Relaxed structures from a DFT study of Cp adsorbed on Si-terminated PtSi(011) (axes b < a < c) precovered with 15.8 Si per nm²

They can include metastable forms and reference structures, such as a clean host or a free molecule. Learned potentials proposed many of the starting structures, and made any amorphous part.

A slab (C5H5Pt48Si73), relaxed in rev-vdW-DF2 with the first 48 atoms held:
131
Lattice="13.2958 0 0 -5.9615 11.8844 0 0 0 27.5" pbc="T T F"
Si 6.135 1.099 6
Si 12.101 1.52 6
Si 1.321 4.07 6
Si 7.286 4.491 6
Si -3.494 7.041 6
Si 2.472 7.462 6
Si 4.988 10.012 6
Si -2.342 10.433 6
Pt 3.877 0.831 6.859
Pt 8.06 2.352 6.859
Pt -0.938 3.802 6.859
Pt 3.245 5.323 6.859
Pt 7.544 6.773 6.859
Pt -1.569 8.294 6.859
Pt 2.729 9.744 6.859
Pt 6.912 11.265 6.859
Pt 10.164 0.376 7.21
Pt 1.167 1.826 7.21
Pt 5.35 3.347 7.21
Pt 9.648 4.797 7.21
Pt 0.535 6.318 7.21
Pt 4.834 7.768 7.21
Pt -4.279 9.289 7.21
Pt 0.019 10.739 7.21
Si 7.906 0.108 8.069
Si 10.422 2.658 8.069
Si 3.091 3.079 8.069
Si 5.607 5.629 8.069
Si -1.723 6.051 8.069
Si 0.793 8.601 8.069
Si 6.758 9.022 8.069
Si -4.021 11.572 8.069
Si 4.608 0.151 9.099
Si 7.124 2.701 9.099
Si -0.206 3.122 9.099
Si 2.31 5.672 9.099
Si 8.275 6.093 9.099
Si -2.505 8.643 9.099
Si 3.461 9.065 9.099
Si 5.977 11.615 9.099
Pt 0.567 0.984 9.958
Pt 4.866 2.433 9.958
Pt 9.049 3.955 9.958
Pt 0.051 5.405 9.958
Pt 4.234 6.926 9.958
Pt 8.533 8.376 9.958
Pt -0.58 9.897 9.958
Pt 3.719 11.347 9.958
Pt 6.951 0.453 10.322
Pt 11.142 1.947 10.291
Pt 2.112 3.394 10.285
Pt 6.355 4.935 10.304
Pt -2.7 6.366 10.283
Pt 1.549 7.879 10.281
Pt 5.828 9.385 10.315
Pt -3.322 10.862 10.306
Si -0.718 7.611 10.973
Si 2.906 1.279 11.105
Si -1.926 4.239 11.123
Si 4.084 4.639 11.065
Si 1.757 10.202 11.091
Si 8.887 1.698 11.171
Si 6.561 7.224 11.176
Si 7.734 10.631 11.229
Si -0.376 1.266 12.233
Si 0.763 4.645 12.205
Si 3.309 7.201 12.233
Si 9.166 7.624 12.198
Si -1.572 10.239 12.186
Si 4.4 10.545 12.228
Si 5.628 1.809 12.299
Si 8.015 4.274 12.284
Pt 0.972 6.909 13.029
Pt -1.819 7.878 13.007
Pt 5.266 8.434 13.02
Pt 10.611 0.93 13.054
Pt 1.572 2.564 13.102
Pt 10.021 5.463 13.123
Pt -3.875 9.909 13.099
Pt 0.38 11.497 13.159
Pt 3.614 0.508 13.261
Pt -1.155 3.442 13.31
Pt 3.178 4.948 13.272
Pt 2.42 9.338 13.277
Pt 8.024 2.018 13.444
Pt 7.335 6.446 13.439
Pt 6.75 10.966 13.589
Pt 5.974 3.888 13.784
Si 0.046 9.126 13.962
Si -0.949 5.794 14.127
Si 2.679 11.586 14.123
Si 3.833 2.774 14.212
Si 9.92 3.275 14.246
Si 4.95 6.297 14.225
Si 7.591 8.742 14.245
Si 1.379 0.431 14.375
Si 5.713 0.124 15.456
Si 11.449 0.311 15.46
Si -3.188 9.541 15.513
Si 1.147 2.782 15.642
Si 1.177 6.598 15.552
Si -1.201 2.572 15.694
Si 10.304 5.684 15.705
Si 2.263 8.778 15.656
Si 2.707 4.85 15.794
Si 8.177 6.68 15.848
Si -2.591 11.768 15.809
Si 6.105 2.54 15.902
Si 6.462 5.077 16.027
Si 6.27 9.993 15.99
Si 8.419 2.133 16.085
Si -1.042 8.689 16.093
Si 3.323 11.837 16.358
Si 3.77 2.819 16.634
Si 4.528 6.361 16.557
Si -0.905 6.391 16.731
Si 4.368 8.739 16.732
Si 10.205 3.57 16.776
Si 8.226 8.854 16.8
Si 0.684 10.193 16.77
Si 2.104 1.255 17.286
C 3.091 10.981 18.086
C 3.916 9.672 18.384
C 1.6 10.616 18.429
H 3.424 11.757 18.802
H 4.86 9.91 18.904
H 1.081 11.444 18.94
C 2.977 8.869 19.233
C 1.734 9.379 19.263
H 3.286 7.948 19.73
H 0.887 8.929 19.783

A slab (C5H5Pt48Si73), relaxed in rev-vdW-DF2 with the first 48 atoms held:
131
Lattice="13.2958 0 0 -5.9615 11.8844 0 0 0 27.5" pbc="T T F"
Si 6.135 1.099 6
Si 12.101 1.52 6
Si 1.321 4.07 6
Si 7.286 4.491 6
Si -3.494 7.041 6
Si 2.472 7.462 6
Si 4.988 10.012 6
Si -2.342 10.433 6
Pt 3.877 0.831 6.859
Pt 8.06 2.352 6.859
Pt -0.938 3.802 6.859
Pt 3.245 5.323 6.859
Pt 7.544 6.773 6.859
Pt -1.569 8.294 6.859
Pt 2.729 9.744 6.859
Pt 6.912 11.265 6.859
Pt 10.164 0.376 7.21
Pt 1.167 1.826 7.21
Pt 5.35 3.347 7.21
Pt 9.648 4.797 7.21
Pt 0.535 6.318 7.21
Pt 4.834 7.768 7.21
Pt -4.279 9.289 7.21
Pt 0.019 10.739 7.21
Si 7.906 0.108 8.069
Si 10.422 2.658 8.069
Si 3.091 3.079 8.069
Si 5.607 5.629 8.069
Si -1.723 6.051 8.069
Si 0.793 8.601 8.069
Si 6.758 9.022 8.069
Si -4.021 11.572 8.069
Si 4.608 0.151 9.099
Si 7.124 2.701 9.099
Si -0.206 3.122 9.099
Si 2.31 5.672 9.099
Si 8.275 6.093 9.099
Si -2.505 8.643 9.099
Si 3.461 9.065 9.099
Si 5.977 11.615 9.099
Pt 0.567 0.984 9.958
Pt 4.866 2.433 9.958
Pt 9.049 3.955 9.958
Pt 0.051 5.405 9.958
Pt 4.234 6.926 9.958
Pt 8.533 8.376 9.958
Pt -0.58 9.897 9.958
Pt 3.719 11.347 9.958
Pt 6.944 0.427 10.266
Pt 11.19 1.942 10.312
Pt 2.114 3.409 10.298
Pt 6.33 4.926 10.326
Pt -2.689 6.368 10.323
Pt 5.804 9.36 10.274
Pt -3.295 10.857 10.3
Pt 1.505 7.918 10.357
Si 8.927 1.666 10.979
Si 2.872 1.288 11.095
Si 4.068 4.667 11.113
Si 6.598 7.218 11.15
Si 7.743 10.604 11.108
Si -1.897 4.247 11.151
Si -0.756 7.643 11.151
Si 1.762 10.198 11.209
Si 5.454 1.761 12.225
Si 8.057 4.309 12.217
Si 0.738 4.711 12.248
Si 3.213 7.266 12.188
Si 9.25 7.64 12.235
Si -1.545 10.248 12.205
Si 4.392 10.624 12.242
Si -0.366 1.287 12.262
Pt 7.818 1.971 12.986
Pt 5.216 8.444 12.966
Pt 0.374 11.496 13.033
Pt 10.659 0.966 13.129
Pt -3.804 9.899 13.112
Pt 1.497 2.642 13.173
Pt 5.796 3.99 13.206
Pt 10.022 5.549 13.161
Pt 3.53 0.535 13.274
Pt 3.075 5.047 13.294
Pt 0.992 6.96 13.259
Pt 6.772 10.844 13.329
Pt -1.268 3.463 13.419
Pt 7.296 6.44 13.411
Pt -1.638 8.052 13.383
Pt 2.534 9.444 13.489
Si 9.685 3.13 14.036
Si 3.777 2.823 14.121
Si -0.953 5.739 14.128
Si 4.967 6.292 14.148
Si 1.265 0.301 14.244
Si 7.605 8.7 14.204
Si 2.651 11.826 14.216
Si 0.195 9.428 14.303
Si 4.334 8.771 15.358
Si 5.901 0.228 15.479
Si 10.089 5.905 15.511
Si 6.37 3.469 15.634
Si -3.423 9.873 15.617
Si 10.874 0.642 15.693
Si 1.045 2.166 15.693
Si 1.276 6.596 15.739
Si 6.012 10.41 15.704
Si 3.509 0.101 15.803
Si -1.269 2.722 15.832
Si 6.844 5.757 15.833
Si 3.132 5.175 15.876
Si -1.554 8.524 15.958
Si 2.043 8.826 16.022
Si 8.555 2.604 16.128
Si 4.114 3.072 16.415
Si -0.968 6.327 16.549
Si 8.673 0.274 16.587
Si 4.775 6.755 16.556
Si 7.89 9.106 16.563
Si 0.134 10.06 16.715
Si 10.26 4.015 16.922
Si 8.577 6.866 17.011
Si 2.613 1.567 17.444
C -1.441 5.853 18.405
C 10.49 5.104 18.494
C 9.424 6.253 18.684
H -0.61 5.272 18.834
C -1.717 7.159 19.088
C -3.039 7.378 19.23
H 10.491 4.497 19.416
H 8.616 5.943 19.366
H -0.931 7.865 19.363
H -3.477 8.288 19.645

A slab (C5H5Pt48Si73), relaxed in rev-vdW-DF2 with the first 48 atoms held:
131
Lattice="13.2958 0 0 -5.9615 11.8844 0 0 0 27.5" pbc="T T F"
Si 6.135 1.099 6
Si 12.101 1.52 6
Si 1.321 4.07 6
Si 7.286 4.491 6
Si -3.494 7.041 6
Si 2.472 7.462 6
Si 4.988 10.012 6
Si -2.342 10.433 6
Pt 3.877 0.831 6.859
Pt 8.06 2.352 6.859
Pt -0.938 3.802 6.859
Pt 3.245 5.323 6.859
Pt 7.544 6.773 6.859
Pt -1.569 8.294 6.859
Pt 2.729 9.744 6.859
Pt 6.912 11.265 6.859
Pt 10.164 0.376 7.21
Pt 1.167 1.826 7.21
Pt 5.35 3.347 7.21
Pt 9.648 4.797 7.21
Pt 0.535 6.318 7.21
Pt 4.834 7.768 7.21
Pt -4.279 9.289 7.21
Pt 0.019 10.739 7.21
Si 7.906 0.108 8.069
Si 10.422 2.658 8.069
Si 3.091 3.079 8.069
Si 5.607 5.629 8.069
Si -1.723 6.051 8.069
Si 0.793 8.601 8.069
Si 6.758 9.022 8.069
Si -4.021 11.572 8.069
Si 4.608 0.151 9.099
Si 7.124 2.701 9.099
Si -0.206 3.122 9.099
Si 2.31 5.672 9.099
Si 8.275 6.093 9.099
Si -2.505 8.643 9.099
Si 3.461 9.065 9.099
Si 5.977 11.615 9.099
Pt 0.567 0.984 9.958
Pt 4.866 2.433 9.958
Pt 9.049 3.955 9.958
Pt 0.051 5.405 9.958
Pt 4.234 6.926 9.958
Pt 8.533 8.376 9.958
Pt -0.58 9.897 9.958
Pt 3.719 11.347 9.958
Pt 2.136 3.412 10.246
Pt 6.947 0.434 10.257
Pt 11.143 1.966 10.265
Pt 6.37 4.923 10.309
Pt -2.715 6.365 10.273
Pt 1.511 7.893 10.315
Pt 5.83 9.362 10.348
Pt -3.311 10.876 10.322
Si 8.864 1.715 11.088
Si -1.928 4.258 11.129
Si 4.111 4.624 11.101
Si -0.764 7.638 11.09
Si 1.754 10.197 11.114
Si 2.932 1.282 11.156
Si 6.559 7.204 11.187
Si 7.733 10.624 11.228
Si -0.414 1.27 12.181
Si 0.736 4.686 12.186
Si 3.295 7.143 12.23
Si 9.209 7.623 12.224
Si -1.591 10.275 12.19
Si 4.421 10.538 12.189
Si 7.887 4.307 12.297
Si 5.603 1.893 12.364
Pt 10.578 0.935 12.905
Pt 1.554 2.527 12.92
Pt 0.404 11.521 13.03
Pt 10.008 5.519 13.094
Pt 0.978 6.907 13.098
Pt 5.211 8.438 13.126
Pt -3.909 9.88 13.083
Pt 7.956 2.053 13.286
Pt -1.192 3.453 13.321
Pt 3.147 4.901 13.291
Pt -1.714 8.028 13.269
Pt 2.494 9.341 13.268
Pt 3.59 0.498 13.414
Pt 7.257 6.419 13.458
Pt 6.748 11.002 13.567
Si 0.194 9.291 14.113
Si 2.701 11.679 14.134
Si 9.848 3.268 14.215
Si -1.018 5.809 14.165
Si 1.275 0.519 14.324
Si 3.985 2.829 14.279
Si 4.975 6.063 14.286
Si 7.544 8.741 14.265
Pt 6.198 3.874 14.51
Si 0.726 3.153 15.178
Si 5.437 0.003 15.285
Si 11.206 0.258 15.295
Si 4.318 8.542 15.473
Si 10.028 5.537 15.639
Si 0.99 6.583 15.624
Si -3.503 9.569 15.556
Si 11.876 2.452 15.775
Si 2.575 4.917 15.767
Si -1.583 8.317 15.835
Si 7.916 6.577 15.889
Si 1.978 8.794 15.854
Si -2.825 11.77 15.922
Si 8.464 1.819 15.955
Si 6.109 10.032 15.998
Si 6.195 2.093 16.089
Si 3.229 11.506 16.432
Si 3.03 2.711 16.553
Si 6.223 5.118 16.568
Si 4.307 6.487 16.608
Si 0.028 9.946 16.582
Si 1.193 1.129 16.734
Si -1.138 6.162 16.724
Si 9.983 3.449 16.789
Si 7.975 8.772 16.813
C 5.652 2.578 17.846
C 4.13 2.584 18.155
C 6.134 4.011 18.193
H 6.145 1.861 18.532
H 3.808 1.63 18.607
H 7.152 4.024 18.617
C 3.964 3.755 19.074
C 5.069 4.522 19.113
H 3.034 3.962 19.607
H 5.173 5.446 19.684

A slab (C5H5Pt48Si73), relaxed in rev-vdW-DF2 with the first 48 atoms held:
131
Lattice="13.2958 0 0 -5.9615 11.8844 0 0 0 27.5" pbc="T T F"
Si 6.135 1.099 6
Si 12.101 1.52 6
Si 1.321 4.07 6
Si 7.286 4.491 6
Si -3.494 7.041 6
Si 2.472 7.462 6
Si 4.988 10.012 6
Si -2.342 10.433 6
Pt 3.877 0.831 6.859
Pt 8.06 2.352 6.859
Pt -0.938 3.802 6.859
Pt 3.245 5.323 6.859
Pt 7.544 6.773 6.859
Pt -1.569 8.294 6.859
Pt 2.729 9.744 6.859
Pt 6.912 11.265 6.859
Pt 10.164 0.376 7.21
Pt 1.167 1.826 7.21
Pt 5.35 3.347 7.21
Pt 9.648 4.797 7.21
Pt 0.535 6.318 7.21
Pt 4.834 7.768 7.21
Pt -4.279 9.289 7.21
Pt 0.019 10.739 7.21
Si 7.906 0.108 8.069
Si 10.422 2.658 8.069
Si 3.091 3.079 8.069
Si 5.607 5.629 8.069
Si -1.723 6.051 8.069
Si 0.793 8.601 8.069
Si 6.758 9.022 8.069
Si -4.021 11.572 8.069
Si 4.608 0.151 9.099
Si 7.124 2.701 9.099
Si -0.206 3.122 9.099
Si 2.31 5.672 9.099
Si 8.275 6.093 9.099
Si -2.505 8.643 9.099
Si 3.461 9.065 9.099
Si 5.977 11.615 9.099
Pt 0.567 0.984 9.958
Pt 4.866 2.433 9.958
Pt 9.049 3.955 9.958
Pt 0.051 5.405 9.958
Pt 4.234 6.926 9.958
Pt 8.533 8.376 9.958
Pt -0.58 9.897 9.958
Pt 3.719 11.347 9.958
Pt 6.955 0.44 10.286
Pt 11.157 1.954 10.326
Pt 2.108 3.404 10.289
Pt 6.338 4.915 10.348
Pt -2.694 6.373 10.289
Pt 1.517 7.909 10.33
Pt 5.808 9.341 10.292
Pt -3.302 10.863 10.299
Si 2.892 1.29 11.113
Si 8.902 1.692 11.091
Si -1.918 4.261 11.135
Si 4.071 4.66 11.085
Si -0.744 7.631 11.116
Si 7.734 10.608 11.093
Si 6.592 7.204 11.171
Si 1.78 10.192 11.17
Si -0.408 1.299 12.229
Si 0.705 4.702 12.242
Si 3.255 7.213 12.209
Si 9.284 7.644 12.217
Si -1.567 10.227 12.171
Si 4.396 10.605 12.221
Si 5.545 1.785 12.255
Si 8.078 4.285 12.267
Pt 5.22 8.402 13.028
Pt 0.365 11.432 12.985
Pt 10.612 0.988 13.129
Pt 1.497 2.609 13.126
Pt 10.048 5.511 13.14
Pt 0.959 6.955 13.122
Pt -3.826 9.939 13.094
Pt 3.588 0.533 13.289
Pt 7.881 1.954 13.255
Pt -1.225 3.484 13.346
Pt 3.067 5.01 13.254
Pt -1.716 8.018 13.299
Pt 6.706 10.878 13.281
Pt 5.904 4.01 13.367
Pt 7.396 6.527 13.439
Pt 2.533 9.388 13.408
Si 3.779 2.828 14.103
Si 1.263 0.293 14.169
Si 9.756 3.214 14.22
Si -1.006 5.805 14.217
Si 5.061 6.165 14.176
Si 7.601 8.807 14.203
Si 0.179 9.318 14.219
Si 2.719 11.705 14.243
Si 4.267 8.71 15.401
Si -0.362 11.822 15.353
Si 0.937 2.119 15.63
Si -3.487 9.751 15.618
Si 10.902 0.534 15.653
Si 7.301 1.566 15.728
Si 11.93 2.663 15.728
Si 10.115 5.563 15.723
Si 1.027 6.51 15.654
Si 6.023 10.278 15.702
Si 3.284 0.043 15.848
Si 6.112 3.587 15.821
Si 2.876 5.1 15.781
Si 8.073 6.79 15.847
Si -1.615 8.361 15.861
Si 1.947 8.728 15.945
Si 3.859 3.064 16.422
Si 4.536 6.62 16.464
Si 9.792 3.375 16.632
Si 7.861 9.04 16.73
Si 0.044 9.903 16.677
Si 2.827 11.821 16.656
Si -1.091 6.242 16.795
Si 6.525 5.549 17.045
Si 2.417 1.546 17.464
C 6.775 5.329 18.965
H 5.466 3.466 19.131
H 7.772 4.882 19.096
C 5.58 4.53 19.331
C 6.508 6.675 19.518
H 7.2 7.512 19.46
C 4.672 5.363 19.932
C 5.245 6.682 20.048
H 3.675 5.08 20.267
H 4.741 7.545 20.482

A slab (C5H5Pt48Si73), relaxed in rev-vdW-DF2 with the first 48 atoms held:
131
Lattice="13.2958 0 0 -5.9615 11.8844 0 0 0 27.5" pbc="T T F"
Si 6.135 1.099 6
Si 12.101 1.52 6
Si 1.321 4.07 6
Si 7.286 4.491 6
Si -3.494 7.041 6
Si 2.472 7.462 6
Si 4.988 10.012 6
Si -2.342 10.433 6
Pt 3.877 0.831 6.859
Pt 8.06 2.352 6.859
Pt -0.938 3.802 6.859
Pt 3.245 5.323 6.859
Pt 7.544 6.773 6.859
Pt -1.569 8.294 6.859
Pt 2.729 9.744 6.859
Pt 6.912 11.265 6.859
Pt 10.164 0.376 7.21
Pt 1.167 1.826 7.21
Pt 5.35 3.347 7.21
Pt 9.648 4.797 7.21
Pt 0.535 6.318 7.21
Pt 4.834 7.768 7.21
Pt -4.279 9.289 7.21
Pt 0.019 10.739 7.21
Si 7.906 0.108 8.069
Si 10.422 2.658 8.069
Si 3.091 3.079 8.069
Si 5.607 5.629 8.069
Si -1.723 6.051 8.069
Si 0.793 8.601 8.069
Si 6.758 9.022 8.069
Si -4.021 11.572 8.069
Si 4.608 0.151 9.099
Si 7.124 2.701 9.099
Si -0.206 3.122 9.099
Si 2.31 5.672 9.099
Si 8.275 6.093 9.099
Si -2.505 8.643 9.099
Si 3.461 9.065 9.099
Si 5.977 11.615 9.099
Pt 0.567 0.984 9.958
Pt 4.866 2.433 9.958
Pt 9.049 3.955 9.958
Pt 0.051 5.405 9.958
Pt 4.234 6.926 9.958
Pt 8.533 8.376 9.958
Pt -0.58 9.897 9.958
Pt 3.719 11.347 9.958
Pt -3.292 10.856 10.243
Pt 6.961 0.468 10.344
Pt 11.152 1.96 10.264
Pt 2.138 3.421 10.344
Pt 6.324 4.913 10.284
Pt 1.52 7.906 10.262
Pt 5.8 9.37 10.327
Pt -2.655 6.405 10.37
Si 6.548 7.222 11.036
Si 2.912 1.276 11.073
Si -1.911 4.247 11.116
Si 1.752 10.2 11.088
Si 8.886 1.712 11.201
Si 4.078 4.652 11.219
Si -0.736 7.657 11.24
Si 7.754 10.606 11.169
Si 5.593 1.674 12.232
Si 8.133 4.228 12.236
Si 0.759 4.602 12.224
Si 3.317 7.159 12.245
Si 9.308 7.623 12.171
Si 4.423 10.51 12.191
Si -0.334 1.27 12.26
Si -1.446 10.2 12.251
Pt 10.587 0.92 12.894
Pt 0.904 6.887 12.938
Pt -3.803 9.886 12.959
Pt 5.805 3.955 13.059
Pt 7.323 6.4 13.099
Pt 3.652 0.451 13.208
Pt 10.058 5.58 13.24
Pt 5.247 8.419 13.19
Pt 2.491 9.271 13.204
Pt 0.521 11.479 13.187
Pt 1.557 2.586 13.269
Pt -1.251 3.392 13.292
Pt 7.966 2.059 13.542
Pt 3.088 5.069 13.528
Pt 6.749 10.887 13.465
Pt -1.623 8.098 13.679
Si 3.848 2.751 14.093
Si -0.938 5.748 14.071
Si 7.64 8.644 14.068
Si 1.407 0.18 14.159
Si 2.834 11.618 14.152
Si 9.847 3.347 14.29
Si 5.197 6.11 14.276
Si 0.344 9.287 14.328
Si 11.406 0.278 15.219
Si 6.603 3.195 15.42
Si 1.754 6.069 15.445
Si -3.021 9.543 15.449
Si 9.224 6.204 15.47
Si 2.428 8.382 15.631
Si 4.811 8.459 15.696
Si 0.218 11.566 15.737
Si -2.168 11.74 15.688
Si 1.288 1.846 15.768
Si -1.021 2.508 15.788
Si 6.539 10.067 16.049
Si 8.026 1.372 16.124
Si -0.263 4.889 16.133
Si 4.395 2.782 16.329
Si 3.649 5.009 16.289
Si -1.345 8.174 16.316
Si 8.404 8.417 16.361
Si 3.51 11.278 16.405
Si 7.463 5.081 16.54
Si 10 2.939 16.64
Si 5.473 6.411 16.682
Si 0.64 9.438 16.796
Si -2.148 6.033 16.914
Si 2.959 1.246 17.427
C 9.617 4.017 18.212
C 8.15 4.562 18.284
C 10.513 5.254 18.573
H 7.455 3.802 18.683
H 9.733 3.288 19.04
H -1.894 4.957 19.153
C 8.289 5.761 19.175
C 9.569 6.14 19.326
H 7.426 6.288 19.587
H -3.394 7.022 19.875

A slab (Pt48Si73), relaxed in rev-vdW-DF2 with the first 48 atoms held:
121
Lattice="13.2958 0 0 -5.9615 11.8844 0 0 0 27.5" pbc="T T F"
Si 6.135 1.099 6
Si 12.101 1.52 6
Si 1.321 4.07 6
Si 7.286 4.491 6
Si -3.494 7.041 6
Si 2.472 7.462 6
Si 4.988 10.012 6
Si -2.342 10.433 6
Pt 3.877 0.831 6.859
Pt 8.06 2.352 6.859
Pt -0.938 3.802 6.859
Pt 3.245 5.323 6.859
Pt 7.544 6.773 6.859
Pt -1.569 8.294 6.859
Pt 2.729 9.744 6.859
Pt 6.912 11.265 6.859
Pt 10.164 0.376 7.21
Pt 1.167 1.826 7.21
Pt 5.35 3.347 7.21
Pt 9.648 4.797 7.21
Pt 0.535 6.318 7.21
Pt 4.834 7.768 7.21
Pt -4.279 9.289 7.21
Pt 0.019 10.739 7.21
Si 7.906 0.108 8.069
Si 10.422 2.658 8.069
Si 3.091 3.079 8.069
Si 5.607 5.629 8.069
Si -1.723 6.051 8.069
Si 0.793 8.601 8.069
Si 6.758 9.022 8.069
Si -4.021 11.572 8.069
Si 4.608 0.151 9.099
Si 7.124 2.701 9.099
Si -0.206 3.122 9.099
Si 2.31 5.672 9.099
Si 8.275 6.093 9.099
Si -2.505 8.643 9.099
Si 3.461 9.065 9.099
Si 5.977 11.615 9.099
Pt 0.567 0.984 9.958
Pt 4.866 2.433 9.958
Pt 9.049 3.955 9.958
Pt 0.051 5.405 9.958
Pt 4.234 6.926 9.958
Pt 8.533 8.376 9.958
Pt -0.58 9.897 9.958
Pt 3.719 11.347 9.958
Pt 6.954 0.45 10.278
Pt 11.148 1.956 10.296
Pt 2.111 3.396 10.28
Pt 6.351 4.936 10.297
Pt -2.691 6.364 10.291
Pt 1.524 7.903 10.311
Pt 5.814 9.371 10.336
Pt -3.305 10.866 10.299
Si 2.908 1.282 11.114
Si 8.886 1.694 11.128
Si -1.914 4.245 11.129
Si 4.077 4.641 11.055
Si 6.566 7.227 11.133
Si -0.745 7.635 11.11
Si 1.753 10.207 11.122
Si 7.744 10.614 11.194
Si -0.382 1.272 12.201
Si 0.742 4.671 12.21
Si 9.273 7.586 12.19
Si -1.549 10.23 12.19
Si 4.378 10.538 12.202
Si 5.6 1.816 12.289
Si 8.055 4.238 12.273
Si 3.321 7.222 12.262
Pt 10.617 0.898 12.994
Pt 0.412 11.509 13.038
Pt 1.55 2.565 13.053
Pt 10.081 5.488 13.12
Pt 0.969 6.899 13.065
Pt -3.87 9.848 13.055
Pt 3.153 4.93 13.248
Pt 5.309 8.531 13.183
Pt 3.577 0.464 13.276
Pt -1.171 3.416 13.31
Pt 7.32 6.364 13.313
Pt -1.698 8.004 13.311
Pt 2.472 9.332 13.296
Pt 8.011 2.012 13.366
Pt 6.812 10.983 13.472
Pt 5.94 3.832 13.812
Si 7.604 8.662 14.131
Si 0.187 9.306 14.147
Si 3.792 2.749 14.201
Si 9.895 3.239 14.239
Si -0.969 5.769 14.185
Si 4.984 6.233 14.15
Si 2.7 11.637 14.211
Si 1.3 0.455 14.36
Si -0.42 11.859 15.343
Si 11.153 0.084 15.367
Si 0.953 2.703 15.559
Si 1.096 6.469 15.572
Si -3.504 9.43 15.564
Si 5.7 9.536 15.554
Si 11.914 2.326 15.673
Si 10.132 5.475 15.694
Si 2.662 4.758 15.796
Si 8.011 6.505 15.797
Si 2.13 8.664 15.759
Si -2.755 11.62 15.763
Si 6.008 2.429 15.902
Si -1.544 8.249 15.913
Si 8.306 1.866 16.015
Si 6.283 4.939 16.11
Si 4.404 6.356 16.424
Si 3.092 11.552 16.537
Si 3.656 2.705 16.62
Si 7.786 8.724 16.619
Si 0.165 9.821 16.561
Si 10.035 3.348 16.746
Si -1.039 6.083 16.735
Si 1.945 1.163 17.188
Si 4.086 8.67 17.178
